Simulation summary

Z-phase TaCrN (space group P4/nmm, no. 129), under biaxial strain of +1% in the (100) plane | hybrid DFT (HSE06) | lowest zone-center optical phonon frequency (negative if imaginary): 112.1 1/cm
NiAuIn (space group Imma, no. 74) | hybrid DFT (HSE06) | atomic volume: 18.4 A^3/atom
α-ThSi2-type lanthanum disilicide | DFT (PBEsol) | lowest zone-center optical phonon frequency (negative if imaginary): 113.0 1/cm
SnGeSi (space group P$\bar{3}$m1, no. 164) | GFN1-xTB (tight binding) | atomic volume: 26.0 A^3/atom
Cd$_{2}$Sn$_{3}$O$_{8}$ (space group C2/m, no. 12) | vdW-DF3-opt2 | computed direct gap E$_{g}$,dir: 1.088 eV
AuInPd2 (space group Pmm2) | PET-OMAD-S (machine-learned potential) | lowest zone-center optical phonon frequency (negative if imaginary): 72.08 1/cm
TaNbNi (space group Ima2, no. 46) | SCAN | mean density of states in a window of roughly ±0.2 eV centred on E$_{F}$: 1.008 states/eV per atom
Ti3Ga (space group Pm-3n) | MS2 | mean density of states in a window of roughly ±0.2 eV centred on E$_{F}$: 1.209 states/eV per atom